DFT results

a C dangling bond (three Si back bonds) near the interface of SiO₂ with the polar faces of 4H-SiC (0.8 Å into the 4H-SiC from interface 2, the C face, (000-1), of 4H-SiC against SiO2, total charge +1, reaction: among the atoms of C-H + H on an anion, a step that breaks C-H and C-H and forms H-H) was studied in HSE06 (remark: one path at one site in one model; this method missed its lab check), where its energy of the initial state relative to the neutral dangling bond alone, H2 in the gas and a hole at the valence edge of 4H-SiC equals -1.87 eV and its energy of the final state relative to the neutral dangling bond alone, H2 in the gas and a hole at the valence edge of 4H-SiC equals 0.16 eV.